Crystal  Space group  Method  Remark  Result
Sc4Ir3Ag  P4/mmm  LDA  doubtful  density of electronic states g(E) within roughly 0.4 eV on either side of the Fermi level 0.506 states/eV per atom
ZrIr7  Fm-3m  r2SCAN  -  unit-cell edge length a 7.793 angstrom